GGA-PBEsol run on CuGe2As3 (010) surface (Imm2), 5.9 Å thick film finished: DOS within ~0.2 eV of E_F = 0.216 states/eV per atom
r²SCAN run on MnCo3Al2 (P4/mmm) finished: DOS within ~0.2 eV of E_F = 0.443 states/eV per atom, spin polarization near E_F = 41.77 %, Hill shear modulus = 123.2 GPa, Young's modulus (Voigt–Reuss–Hill average) = 299.8 GPa, single-crystal elastic constant C11 = 285.7 GPa, single-crystal elastic constant C12 = 116.7 GPa
WC run on V5Pd (100) surface (C2/m), 13.3 Å thick film finished: DOS within ~0.2 eV of E_F = 1.046 states/eV per atom
HSE06+D3(BJ) run on FeRhSe2 (P-4m2), two-dimensional structure, 3 monolayers finished: DOS within ~0.2 eV of E_F = 0.298 states/eV per atom
r2SCAN+SOC run on V3PtN (C2/m) finished: DOS within ~0.2 eV of E_F = 0.806 states/eV per atom
HSE run on Rh4PtGa5 (P4/mmm) finished: DOS within ~0.2 eV of E_F = 0.246 states/eV per atom
r²SCAN run on Hf4Se (I-42d), (100) surface, 8.2 Å film finished: DOS within ~0.2 eV of E_F = 1.114 states/eV per atom
HSE12 run on Y2ScAu2 (101) surface (P4/mbm), 11.8 Å thick film finished: DOS within ~0.2 eV of E_F = 0.834 states/eV per atom
r²SCAN run on Zr2TiAu (P4/mmm), (110) surface, 4.4 Å film finished: DOS within ~0.2 eV of E_F = 1.327 states/eV per atom
HSE run on Ba2La4As3N2 (101) surface (I4/mmm), 4.8 Å thick film finished: DOS within ~0.2 eV of E_F = 0.408 states/eV per atom
GGA-PBEsol run on Ag3Al, (11-20) thin film, t ≈ 9 Å, outermost Ag atoms replaced with Mg (remark: doubtful) finished: DOS within ~0.2 eV of E_F = 0.225 states/eV per atom
r2SCAN+rVV10 run on LaCoSb2 (P4/nmm), (100) surface, 10.9 Å film finished: DOS within ~0.2 eV of E_F = 0.555 states/eV per atom, spin polarization near E_F = -30.78 %, largest local magnetic moment (spin contribution) = 1.521 μB
GGA-PBEsol run on V4Fe5Ga (110) surface (P4/mmm), 6.0 Å thick film finished: DOS within ~0.2 eV of E_F = 0.879 states/eV per atom, spin polarization near E_F = -11.68 %, largest local magnetic moment (spin contribution) = 0.269 μB
HSE run on GdB2, (11-20) film, about 8 Å thick, with Sc for the outermost Gd finished: DOS within ~0.2 eV of E_F = 0.247 states/eV per atom, spin polarization near E_F = -34.99 %, largest local magnetic moment (spin contribution) = 7.110 μB
r2SCAN+SOC run on InAl8 (I4/mmm) finished: DOS within ~0.2 eV of E_F = 0.400 states/eV per atom
HSE run on CoCu8 (I4/mmm), (100) surface, 11.3 Å film finished: DOS within ~0.2 eV of E_F = 0.221 states/eV per atom, spin polarization near E_F = -4.86 %, largest local magnetic moment (spin contribution) = 1.974 μB
HSE run on HfZrMoZn (110) surface (P4mm), 11.9 Å thick film finished: DOS within ~0.2 eV of E_F = 0.788 states/eV per atom
HSE run on PtAg3, (010) thin film, approx. thickness: 8 Å, orientation: {110} (parent cubic basis) (remark: doubtful) finished: DOS within ~0.2 eV of E_F = 0.172 states/eV per atom
DFT-LDA run on TiNb3Ga2, (010) thin film, thickness ≈ 13 Å, indices referred to the ordered cell, In substituted for the outermost Ga finished: DOS within ~0.2 eV of E_F = 0.965 states/eV per atom
r²SCAN run on Hf3IrAu2Al3 (10-10) surface (P-62m), 17.3 Å thick film finished: DOS within ~0.2 eV of E_F = 0.450 states/eV per atom
rev-vdW-DF2 run on Zr2TiNbN4 (P4mm) finished: DOS within ~0.2 eV of E_F = 0.366 states/eV per atom
WC run on CoCuAl2 (Fm-3m) finished: DOS within ~0.2 eV of E_F = 0.519 states/eV per atom, mean Fermi velocity ⟨v_F⟩ = 5.492 10⁵ m/s
r2SCAN+SOC run on LaAu6 (001) surface (C2/c), 8.9 Å thick film finished: DOS within ~0.2 eV of E_F = 0.282 states/eV per atom
vdW-DF-C09 run on V2IrC (P63/mmc) finished: DOS within ~0.2 eV of E_F = 0.622 states/eV per atom